Calculated properties

antipolar orthorhombic (Pbca) Hf0.5Zr0.5O2 with Y on 12.5% of the cation sites and Nb on 12.5% of the cation sites, stress-free, one quasi-random Hf12Zr12Y4Nb4O64 cell
functional: r2SCAN+rVV10
mean Bader charge of Y: 2.24 e
mean Bader charge of Hf: 2.73 e
mean Bader charge of Zr: 2.69 e
mean Bader charge of Nb: 2.88 e
mean Bader charge of O: -1.34 e

otherwise adsorbate-free Si(001)-(2×1), reaction C2H5* → H* + C2H4(g) (β-hydride elimination; the group's β H atom goes to a surface Si atom that is two bonds from its site) at the two atoms of one dimer (Si-C2H5 and Si-H), 2.36 nm² supercell
functional: transition-state theory on HSE06-D3(BJ)//r2SCAN+rVV10
remark: not checked against measurements; a state with two lone dangling bonds may have a lower, spin-polarized form
log10 of the rate constant of crossing the barrier in s⁻¹ (400 °C): -1.4
log10 of the rate constant of crossing the barrier in s⁻¹ (600 °C): 2.0
log10 of the rate constant of crossing the barrier in s⁻¹ (800 °C): 4.1
log10 of the rate constant of crossing the barrier in s⁻¹ (1000 °C): 5.6

the reaction NO* → N* + O* on Al/Ir-terminated IrAl(110)
functional: harmonic transition-state theory on optB88-vdW//rev-vdW-DF2
remark: the same calculation in rev-vdW-DF2 missed its lab check on barriers
log10 of the forward rate constant in s⁻¹ (200 °C): 9.1
log10 of the forward rate constant in s⁻¹ (300 °C): 9.6
log10 of the forward rate constant in s⁻¹ (400 °C): 9.9
log10 of the backward rate constant in s⁻¹ (300 °C, per site at unit coverages): -6.8

slab model of the cubic ZrO$_2$ (111) surface (Fm-3m, free-standing, 5 cation layers), at +1.5% biaxial strain, bare, held to its symmetry
functional: one-shot HSE06 on r2SCAN+rVV10 orbitals and geometries
remark: this method missed its lab check; keeps its phase only while its symmetry is held; the k-mesh can miss a band edge
ionisation energy (from the bulk band edge, mean of both faces): 7.75 eV

Si dangling bond (backed by three O) with added OH near the interface of SiO2 on Si(110), distance from interface 2 into the amorphous SiO$_2$: 4.3 Å
functional: HSE06
remark: one site in one model; the site was built around H, so may be tight; a lower structure may be missing; not checked against measurements
binding energy (positive if bound) relative to a free OH radical (charge 0 before and after): 5.94 eV
binding energy (positive if bound) relative to a free OH radical (Fermi level at the VBM of Si): 5.09 eV
binding energy (positive if bound) relative to a free OH radical (Fermi level at mid-gap of Si): 5.66 eV
binding energy (positive if bound) relative to a free OH radical (Fermi level at the CBM of Si): 5.94 eV

amorphous Ga-Zn oxide (Ga:Zn = 1:2), Zn atom (neighbours O at 1.94, 1.94, 1.99 and 2.14 Å; nearest metal Ga at 2.80 Å; 3.04 Å from the defect) at an O vacancy holding one H (charge 0; as H on metal; the missing O was bonded to 1 Ga and 2 Zn; nearest metals Ga at 1.8 Å, Zn at 1.9 Å, Zn at 2.1 Å, Zn at 3.0 Å and Ga at 3.4 Å)
functional: r2SCAN
remark: not checked against measurements; a learned potential made the glass; the isotropic part lacks core polarization; this form is never the stable one in HSE06
isotropic ⁶⁷Zn hyperfine coupling: 9.6 MHz
principal ⁶⁷Zn hyperfine value (smallest in size): 8.6 MHz
principal ⁶⁷Zn hyperfine value (middle in size): 8.9 MHz
principal ⁶⁷Zn hyperfine value (largest in size): 11.3 MHz

InGaZnO$_4$ (amorphous, quench rate = 270 K/ps), O atom (bonded to 3 Ga; to 2 Ga without the defect; 3.64 Å from the defect) at interstitial H (charge -1; as a hydroxyl; nearest metals Ga at 2.5 Å, Ga at 2.6 Å, Zn at 2.6 Å, Ga at 2.8 Å and Zn at 2.9 Å)
functional: LAK on r2SCAN geometries
remark: such values missed their lab check; a learned potential made the glass; it may ionize in a larger cell; metals trap two of the electrons, and in HSE06 such forms are almost never as stable as charge +1
quadrupole coupling C_Q of ¹⁷O: 4.93 MHz

amorphous In-Ga oxide (In:Ga = 3:1), In atom (bonded to 6 O; 2.18 Å from the defect) at an O vacancy (charge +2; the missing O was bonded to 3 In; nearest metals In at 2.2 Å, In at 2.3 Å, In at 2.3 Å, In at 3.6 Å and In at 3.6 Å)
functional: r2SCAN
remark: such values missed their lab check, which had only other elements; a learned potential made the glass
quadrupole coupling C_Q of ¹¹⁵In: 107 MHz
field-gradient asymmetry η: 0.40